Pt2Pd6AsP (space group Cm) was studied in HSE06 (remark: doubtful: it includes the strain energy of another functional's geometry), where its alloy formation enthalpy from the C2/m parent compounds PtPd3P and PtPd3As equals 3.881 meV atom⁻¹.